First-principles data

With r2SCAN ΔSCF on r2SCAN+rVV10 geometries, we obtain for a surface Hf atom (bonded to 5 O, and to F and Xe of the adsorbate; 1.0 Å below the adsorbate-free surface's top heavy atom) beside reacted XeF2 (split into Xe (on Hf) and 2 × F (on Hf)) on bare, unpassivated (001) surface of the monoclinic polymorph of HfO2 (coverage 0.95 per nm²) (remark: its lab check passed, but had no case like this; the surface is metastable, as it has a lower form; other products may be lower; less sure for a transition metal in a compound) a Hf 4f7/2 core-level shift with respect to the substrate line of 0.24 eV, a Hf 4f7/2 core-level shift excluding final-state screening, relative to the same line of the substrate of 0.06 eV and a final-state contribution to the Hf 4f7/2 core-level shift relative to the substrate peak of 0.18 eV.